Calculated properties

Within r2SCAN+U, RbK2CrF6 (space group P21/c) is found to have a Cr atomic magnetic moment μ(Cr) of 2.42 μ_B.
Within r2SCAN+U, Cs2Co3RhF12 (space group C2/m) is found to have a Rh atomic magnetic moment μ(Rh) of -0.04 μ_B.